{"compound": "CaAuAg3", "space_group": "I4mm, tetragonal", "method": "DFT-PBEsol", "average DOS within approximately ±0.2 eV of the Fermi level [states/eV per atom]": 0.387}
{"compound": "TaTiCo3Cu", "space_group": "R3m, rhombohedral", "system": "uniaxial [0001] strain of +1.6%", "method": "r2SCAN+SOC", "average DOS within approximately ±0.2 eV of the Fermi level [states/eV per atom]": 1.215, "strain-induced change in total energy [meV per atom]": 3.215, "uniaxial tensile stress (negative in compression) [GPa]": 4.887}
{"compound": "Mn4NiC2As", "space_group": "P-6m2, hexagonal", "system": "under biaxial strain of +1.6% in the (11-20) plane, other dimensions fixed", "method": "HISS", "average DOS within approximately ±0.2 eV of the Fermi level [states/eV per atom]": 0.372, "degree of spin polarisation around E_F [%]": -26.53, "max. atomic spin moment m_s [Bohr magnetons]": 3.206}
{"compound": "Nb4SiC5", "space_group": "R3m, rhombohedral", "system": "using the Ge4SiC5 cell parameters", "method": "rev-vdW-DF2", "average DOS within approximately ±0.2 eV of the Fermi level [states/eV per atom]": 0.609}
{"compound": "Cu2PtAl3", "space_group": "P4/mmm, tetragonal", "method": "DFT (LDA)", "average DOS within approximately ±0.2 eV of the Fermi level [states/eV per atom]": 0.249}
{"compound": "BaCa2Ga4", "space_group": "Immm, orthorhombic", "method": "DFT-PBEsol", "average DOS within approximately ±0.2 eV of the Fermi level [states/eV per atom]": 0.777}
{"compound": "USi2", "space_group": "P6/mmm", "method": "PBEsol+SOC", "remark": "doubtful: the cell's symmetry or starting geometry may have kept it from a lower structure", "average DOS within approximately ±0.2 eV of the Fermi level [states/eV per atom]": 1.331}
{"compound": "Ba2Au4Zn3Ga", "space_group": "P-4m2, tetragonal", "method": "DFT (LDA)", "average DOS within approximately ±0.2 eV of the Fermi level [states/eV per atom]": 0.448}
{"compound": "TiCo4Cu", "space_group": "F-43m, cubic", "method": "DFT-PBEsol", "average DOS within approximately ±0.2 eV of the Fermi level [states/eV per atom]": 1.345, "degree of spin polarisation around E_F [%]": -61.96, "modulus of rigidity (Hill average) [GPa]": 83.89, "Hill-averaged Young's modulus [GPa]": 219.4, "elastic stiffness c11 [GPa]": 282.9, "elastic stiffness c12 [GPa]": 144.1}
{"compound": "CoPdB2", "space_group": "Pmc2_1, orthorhombic", "method": "DFT-HSE06", "average DOS within approximately ±0.2 eV of the Fermi level [states/eV per atom]": 0.358}
{"compound": "NaSr3Pd", "space_group": "I4mm, tetragonal", "method": "r2SCAN+SOC", "average DOS within approximately ±0.2 eV of the Fermi level [states/eV per atom]": 0.782}
{"compound": "CoPd5", "space_group": "Cmmm, orthorhombic", "method": "DFT-r2SCAN", "average DOS within approximately ±0.2 eV of the Fermi level [states/eV per atom]": 0.951, "degree of spin polarisation around E_F [%]": -47.32, "max. atomic spin moment m_s [Bohr magnetons]": 2.344}
{"compound": "HfCu2", "space_group": "I4/mmm, tetragonal", "method": "DFT-r2SCAN", "average DOS within approximately ±0.2 eV of the Fermi level [states/eV per atom]": 0.472, "average electron speed at the Fermi level [10⁵ m/s]": 2.674}
{"compound": "Co3Pt2Ni3", "space_group": "R3m, rhombohedral", "method": "DFT-r2SCAN", "average DOS within approximately ±0.2 eV of the Fermi level [states/eV per atom]": 0.990, "degree of spin polarisation around E_F [%]": -70.50, "max. atomic spin moment m_s [Bohr magnetons]": 2.042}
{"compound": "TiVN2", "space_group": "C2/m, monoclinic", "system": "uniaxial [001] strain of +0.75%", "method": "WC", "average DOS within approximately ±0.2 eV of the Fermi level [states/eV per atom]": 0.369, "strain-induced change in total energy [meV per atom]": 0.636, "uniaxial tensile stress (negative in compression) [GPa]": 3.065}
{"compound": "Ta2Mo5", "space_group": "R-3m, rhombohedral", "system": "under biaxial strain of +2% in the (10-10) plane, other dimensions fixed", "method": "DFT-r2SCAN", "average DOS within approximately ±0.2 eV of the Fermi level [states/eV per atom]": 0.442, "strain-induced change in total energy [meV per atom]": 21.53, "⟨σ_∥⟩ (tension positive) [GPa]": 10.47}
{"compound": "Cr3Fe", "space_group": "Cmcm", "system": "-2.4% biaxial strain in the (001) plane, other dimensions held", "method": "DFT-PBEsol", "remark": "doubtful: the cells may be in different spin or electronic states, so their differences needn't come from the stated change", "average DOS within approximately ±0.2 eV of the Fermi level [states/eV per atom]": 1.155}
{"compound": "YScGe", "space_group": "I4/mmm, tetragonal", "method": "WC", "average DOS within approximately ±0.2 eV of the Fermi level [states/eV per atom]": 1.291}
{"compound": "VPd5Si", "space_group": "P4/mmm, tetragonal", "system": "using the TiPd5Si cell parameters", "method": "DFT-r2SCAN", "average DOS within approximately ±0.2 eV of the Fermi level [states/eV per atom]": 0.318, "degree of spin polarisation around E_F [%]": 54.49, "modulus of rigidity (Hill average) [GPa]": 74.49, "Hill-averaged Young's modulus [GPa]": 196.0, "elastic stiffness c11 [GPa]": 256.2, "elastic stiffness c12 [GPa]": 145.0}
{"compound": "KLaNbTiO6", "space_group": "F-43m, cubic", "method": "rev-vdW-DF2", "average DOS within approximately ±0.2 eV of the Fermi level [states/eV per atom]": 0.224}
{"compound": "Zr2TaSb", "space_group": "P4/mmm, tetragonal", "method": "SOGGA", "average DOS within approximately ±0.2 eV of the Fermi level [states/eV per atom]": 0.561, "average electron speed at the Fermi level [10⁵ m/s]": 4.211}
{"compound": "Au4Cu3In", "space_group": "I4/mmm", "system": "+0.8% uniaxial strain along [100]", "method": "DFT-PBEsol", "average DOS within approximately ±0.2 eV of the Fermi level [states/eV per atom]": 0.348, "uniaxial tensile stress (negative in compression) [GPa]": 0.521}
{"compound": "Ca2NiCd3Ga4", "space_group": "P-4m2, tetragonal", "system": "using the Ca2NiAu3Ga4 cell parameters", "method": "rVV10", "remark": "doubtful", "average DOS within approximately ±0.2 eV of the Fermi level [states/eV per atom]": 0.501}
{"compound": "TaSiGe", "space_group": "P3112", "method": "rev-vdW-DF2", "remark": "doubtful: the average over energy may be far from the value at the Fermi level itself, and can even change the other way", "average DOS within approximately ±0.2 eV of the Fermi level [states/eV per atom]": 0.365}
{"compound": "CoCuP", "space_group": "F-43m, cubic", "system": "using the CoCuAs cell parameters", "method": "LDA+SOC", "average DOS within approximately ±0.2 eV of the Fermi level [states/eV per atom]": 0.940, "max. atomic spin moment m_s [Bohr magnetons]": 0.001}
{"compound": "CaCuTe2", "space_group": "P4/mmm", "system": "on the lattice of CaAgTe2", "method": "WC", "average DOS within approximately ±0.2 eV of the Fermi level [states/eV per atom]": 0.601, "average electron speed at the Fermi level [10⁵ m/s]": 4.462}
{"compound": "Sc5GaTe4", "space_group": "I4/m, tetragonal", "system": "pressure: 0.5 GPa", "method": "DFT-r2SCAN", "average DOS within approximately ±0.2 eV of the Fermi level [states/eV per atom]": 0.485}
{"compound": "Y6NiGe2", "space_group": "P-62m, hexagonal", "method": "DFT (LDA)", "average DOS within approximately ±0.2 eV of the Fermi level [states/eV per atom]": 1.421}
{"compound": "C40 vanadium disilicide", "space_group": "P6_222, hexagonal", "system": "+2% [0001] uniaxial strain, lateral dimensions fixed", "method": "DFT-PBEsol", "average DOS within approximately ±0.2 eV of the Fermi level [states/eV per atom]": 0.621, "strain-induced change in total energy [meV per atom]": 7.006, "uniaxial tensile stress (negative in compression) [GPa]": 8.600}
{"compound": "TiNbTe", "space_group": "P4/nmm, tetragonal", "method": "TPSS", "average DOS within approximately ±0.2 eV of the Fermi level [states/eV per atom]": 0.819}
{"compound": "Ni3Sn-type Ti3In", "system": "under biaxial strain of +1% in the (0001) plane, other dimensions fixed", "method": "DFT-PBEsol", "average DOS within approximately ±0.2 eV of the Fermi level [states/eV per atom]": 1.002, "strain-induced change in total energy [meV per atom]": 1.549, "⟨σ_∥⟩ (tension positive) [GPa]": 2.661}
{"compound": "NbPt2Al", "space_group": "Fm-3m, cubic", "system": "using the NbRu2Al cell parameters", "method": "DFT-HSE06", "average DOS within approximately ±0.2 eV of the Fermi level [states/eV per atom]": 0.478, "average electron speed at the Fermi level [10⁵ m/s]": 6.373}